[PW91] Co2RuAl (Fm-3m, No. 225): density of states within about 0.2 eV of the Fermi level = 0.713 states/eV per atom, mean Fermi velocity = 3.198 10⁵ m/s, spin polarisation near the Fermi level = -18.85 %, largest spin moment on one atom = 1.497 μB
[LAK] TaMoCo6 (P4/mmm): density of states within about 0.2 eV of the Fermi level = 0.778 states/eV per atom
[vdW-DF] Ag2Sn3 (P-3m1, No. 164): density of states within about 0.2 eV of the Fermi level = 0.443 states/eV per atom
[r²SCAN] TeMoO6 (P4/mmm, No. 123), fixed WMoO6 cell (remark: doubtful): density of states within about 0.2 eV of the Fermi level = 0.059 states/eV per atom
[r2SCAN+rVV10] Sn2PbSiGe4 (Pm, No. 6): density of states within about 0.2 eV of the Fermi level = 0.058 states/eV per atom
[LDA] WPI (P-6m2, No. 187): density of states within about 0.2 eV of the Fermi level = 0.530 states/eV per atom
[PBE] ordered InP0.5Sb0.5 (R3m, No. 160), +1.2% uniaxial strain parallel to [1-100] (remark: doubtful): density of states within about 0.2 eV of the Fermi level = 0.059 states/eV per atom
[LDA] TaNbC (P3m1, No. 156), +2% uniaxial strain parallel to [1-100]: density of states within about 0.2 eV of the Fermi level = 0.308 states/eV per atom, mean Fermi velocity = 3.241 10⁵ m/s